Simulation summary

[HSE06 on r2SCAN geometries] amorphous InGaZnO4 with a low mass density of 5.53 g cm⁻³, O atom (bonded to 2 In and 2 Ga; 2.74 Å from the defect) at an O vacancy holding one H (charge -1; as H on metal; the missing O was bonded to 3 In and 1 Ga; nearest metals Zn at 1.4 Å, In at 1.8 Å, In at 2.3 Å, Ga at 3.0 Å and Ga at 3.5 Å) (remark: such values missed their lab check; a learned potential made the glass; metals trap two of the electrons, and in HSE06 such forms are almost never as stable as charge +1; includes a lasting rearrangement of the glass; the sign means little, as η is near 1): quadrupole coupling C_Q of ¹⁷O = -3.31 MHz